Simulation summary

1. monoclinic RhTeS₂ in C2/m, no. 12, +0.8% equibiaxial strain in (001): PET-OMat-S (machine-learned potential) (remark: without LO-TO splitting) highest phonon wavenumber at q = 0 (without LO–TO splitting) 335 cm^-1
2. cubic InPdRuMg in F-43m, no. 216, -1.6% equibiaxial strain in (111): r²SCAN-L V/N 16 Å3/atom